Simulation summary

According to optB86b-vdW on r2SCAN geometries, Pd dissolved in cubic ZrN in Fm-3m (rich limits set by the pure elements or spontaneous vacancies, ignoring other compounds) (remark: not checked against measurements) has a Zr-rich equilibrium activation enthalpy of interstitial diffusion, with its most stable site as the zero of energy of 6.42 eV and a N-rich equilibrium activation enthalpy of interstitial diffusion, with its most stable site as the zero of energy of 7.55 eV.

According to optB86b-vdW on r2SCAN geometries, V dissolved in tetragonal IrO2 in P42/mnm (rich limits set by the pure elements or spontaneous vacancies, ignoring other compounds) (remark: not checked against measurements) has an Ir-rich equilibrium activation enthalpy of interstitial diffusion, with its most stable site as the zero of energy of 4.71 eV and an O-rich equilibrium activation enthalpy of interstitial diffusion, with its most stable site as the zero of energy of 7.55 eV.

At the r2SCAN level, V dissolved in hexagonal Ti5Si3 in P63/mcm (rich limits set by the pure elements or spontaneous vacancies, ignoring other compounds) (remark: not checked against measurements) shows a Ti-rich equilibrium activation enthalpy of interstitial diffusion, with its most stable site as the zero of energy of 2.82 eV and a Si-rich equilibrium activation enthalpy of interstitial diffusion, with its most stable site as the zero of energy of 4.12 eV.

At the r2SCAN level, Li dissolved in hexagonal NbN in P-6m2 (rich limits set by the pure elements or spontaneous vacancies, ignoring other compounds) (remark: not checked against measurements) shows a Nb-rich equilibrium activation enthalpy of interstitial diffusion, with its most stable site as the zero of energy of 5.29 eV and a N-rich equilibrium activation enthalpy of interstitial diffusion, with its most stable site as the zero of energy of 7.95 eV.

At the r2SCAN level, Re dissolved in orthorhombic RhSi in Pnma (rich limits set by the pure elements or spontaneous vacancies, ignoring other compounds) (remark: not checked against measurements) shows a Rh-rich equilibrium activation enthalpy of interstitial diffusion, with its most stable site as the zero of energy of 3.80 eV and a Si-rich equilibrium activation enthalpy of interstitial diffusion, with its most stable site as the zero of energy of 5.49 eV.

At the PBEsol on r2SCAN geometries level, Ga dissolved in hexagonal ZrB2 in P6/mmm (rich limits set by the pure elements or spontaneous vacancies, ignoring other compounds) (remark: not checked against measurements; may not be converged with the cell's size; this route is in doubt) shows a Zr-rich equilibrium activation enthalpy of interstitial diffusion, with its most stable site as the zero of energy of 11.09 eV and a B-rich equilibrium activation enthalpy of interstitial diffusion, with its most stable site as the zero of energy of 10.40 eV.

At the r2SCAN level, Ge dissolved in tetragonal Ta4N5 in I4/m (rich limits set by the pure elements or spontaneous vacancies, ignoring other compounds) (remark: not checked against measurements; this route is in doubt) shows a Ta-rich equilibrium activation enthalpy of interstitial diffusion, with its most stable site as the zero of energy of 5.24 eV and a N-rich equilibrium activation enthalpy of interstitial diffusion, with its most stable site as the zero of energy of 5.95 eV.

At the PBEsol on r2SCAN geometries level, Os dissolved in hexagonal TiB2 in P6/mmm (rich limits set by the pure elements or spontaneous vacancies, ignoring other compounds) (remark: not checked against measurements; may not be converged with the cell's size; this route is in doubt) shows a Ti-rich equilibrium activation enthalpy of interstitial diffusion, with its most stable site as the zero of energy of 8.39 eV and a B-rich equilibrium activation enthalpy of interstitial diffusion, with its most stable site as the zero of energy of 11.78 eV.

According to optB86b-vdW on r2SCAN geometries, Na dissolved in orthorhombic Mo2C in Pbcn (rich limits set by the pure elements or spontaneous vacancies, ignoring other compounds) (remark: not checked against measurements) has a Mo-rich equilibrium activation enthalpy of interstitial diffusion, with its most stable site as the zero of energy of 4.63 eV and a C-rich equilibrium activation enthalpy of interstitial diffusion, with its most stable site as the zero of energy of 4.91 eV.

At the optB86b-vdW on r2SCAN geometries level, dissolved Nb in TiC in Fm-3m (rich limits set by the pure elements or spontaneous vacancies, ignoring other compounds) (remark: not checked against measurements) shows a Ti-rich equilibrium activation enthalpy of interstitial diffusion, with its most stable site as the zero of energy of 11.47 eV and a C-rich equilibrium activation enthalpy of interstitial diffusion, with its most stable site as the zero of energy of 12.33 eV.

At the optB86b-vdW on r2SCAN geometries level, Au dissolved in hexagonal MoC in P-6m2 (rich limits set by the pure elements or spontaneous vacancies, ignoring other compounds) (remark: not checked against measurements) shows a Mo-rich equilibrium activation enthalpy of interstitial diffusion, with its most stable site as the zero of energy of 8.74 eV and a C-rich equilibrium activation enthalpy of interstitial diffusion, with its most stable site as the zero of energy of 9.19 eV.

According to RPBE on r2SCAN geometries, Mg dissolved in hexagonal VN in P-6m2 (rich limits set by the pure elements or spontaneous vacancies, ignoring other compounds) (remark: not checked against measurements; a structure wasn't relaxed in its final electronic state) has a V-rich equilibrium activation enthalpy of interstitial diffusion, with its most stable site as the zero of energy of 8.37 eV and a N-rich equilibrium activation enthalpy of interstitial diffusion, with its most stable site as the zero of energy of 10.32 eV.

At the r2SCAN level, dissolved In in TiN in Fm-3m (rich limits set by the pure elements or spontaneous vacancies, ignoring other compounds) (remark: not checked against measurements) shows a Ti-rich equilibrium activation enthalpy of interstitial diffusion, with its most stable site as the zero of energy of 11.03 eV and a N-rich equilibrium activation enthalpy of interstitial diffusion, with its most stable site as the zero of energy of 13.24 eV.

At the optB86b-vdW on r2SCAN geometries level, dissolved Mn in NiSi2 in Fm-3m (rich limits set by the pure elements or spontaneous vacancies, ignoring other compounds) (remark: not checked against measurements) shows a Ni-rich equilibrium activation enthalpy of interstitial diffusion, with its most stable site as the zero of energy of 4.29 eV and a Si-rich equilibrium activation enthalpy of interstitial diffusion, with its most stable site as the zero of energy of 5.10 eV.

According to r2SCAN, dissolved Na in Nb2N in P-31m (rich limits set by the pure elements or spontaneous vacancies, ignoring other compounds) (remark: not checked against measurements) has a Nb-rich equilibrium activation enthalpy of interstitial diffusion, with its most stable site as the zero of energy of 5.65 eV and a N-rich equilibrium activation enthalpy of interstitial diffusion, with its most stable site as the zero of energy of 7.23 eV.

At the r2SCAN level, dissolved Mn in TaN in P-6m2 (rich limits set by the pure elements or spontaneous vacancies, ignoring other compounds) (remark: not checked against measurements) shows a Ta-rich equilibrium activation enthalpy of interstitial diffusion, with its most stable site as the zero of energy of 9.79 eV and a N-rich equilibrium activation enthalpy of interstitial diffusion, with its most stable site as the zero of energy of 12.45 eV.

At the PBEsol on r2SCAN geometries level, Ga dissolved in trigonal V2N in P-31m (rich limits set by the pure elements or spontaneous vacancies, ignoring other compounds) (remark: not checked against measurements) shows a V-rich equilibrium activation enthalpy of interstitial diffusion, with its most stable site as the zero of energy of 3.97 eV and a N-rich equilibrium activation enthalpy of interstitial diffusion, with its most stable site as the zero of energy of 5.65 eV.